DFT results

PBE+D3(BJ) gives a two-dimensional structure of rhombohedral InTe (space group R3m) (2 layers thick) an average nearest-neighbor distance of 2.825 Å, a z_max − z_min of the atomic positions of 14.31 Å and an average interlayer distance d of 8.709 Å.

LDA predicts that a (100) thin film of PtZnAl₄ (~9 Å thick, outermost Al replaced by Tl) has an average nearest-neighbor distance of 2.554 Å, a z_max − z_min of the atomic positions of 9.012 Å and a substituent–host nearest-neighbor distance in the film of 2.776 Å.

GGA-PBE gives the (001) surface of B20 PtAl (space group P213) (4.9 Å film) an average nearest-neighbor distance of 2.527 Å, a height difference between the highest and lowest nuclei in the film of 3.127 Å and a shortest interatomic distance of 2.506 Å.

r²SCAN predicts that the (110) monoclinic HfMoN₂O₂ surface (space group C2/m) (film 11.2 angstroms in thickness) has an average nearest-neighbor distance of 1.863 Å, a height difference between the highest and lowest nuclei in the film of 10.47 Å and a shortest interatomic distance of 1.701 Å.